At the ωB97X-D3(BJ) level, gaseous TiHF3⁻ (doublet, anion of: trifluorohydridotitanium) shows a lowest Hirshfeld spin population on one F atom of 0.01 and a highest Hirshfeld spin population on one F atom of 0.04.
At the ωB97X-D3(BJ) level, gaseous ReOF5⁻ (doublet, anion of: pentafluorooxorhenium) shows a lowest Hirshfeld spin population on one F atom of 0.00 and a highest Hirshfeld spin population on one F atom of 0.07.
At the ωB97X-D3(BJ) level, gaseous WEtF5⁻ (doublet, anion of: ethylpentafluorotungsten) shows a lowest Hirshfeld spin population on one F atom of 0.00 and a highest Hirshfeld spin population on one F atom of 0.06.
According to ωB97X-D3(BJ), gaseous TaPhF4⁻ (doublet, anion of: tetrafluoro(phenyl)tantalum) has a lowest Hirshfeld spin population on one F atom of 0.02 and a highest Hirshfeld spin population on one F atom of 0.03.
According to ωB97X-D3(BJ), gaseous CHF2CH2 (name: 2,2-difluoroethyl radical) has a lowest Hirshfeld spin population on one F atom of 0.01 and a highest Hirshfeld spin population on one F atom of 0.05.
According to ωB97X-D3(BJ), gaseous SiCpF3⁻ (doublet, anion of: (cyclopentadienyl)trifluorosilane) (remark: the ion is at best metastable) has a lowest Hirshfeld spin population on one F atom of 0.02 and a highest Hirshfeld spin population on one F atom of 0.10.
At the ωB97X-D3(BJ) level, gaseous [(TaF5)2]⁻ (doublet, anion of: tantalum pentafluoride dimer) shows a lowest Hirshfeld spin population on one F atom of 0.00 and a highest Hirshfeld spin population on one F atom of 0.07.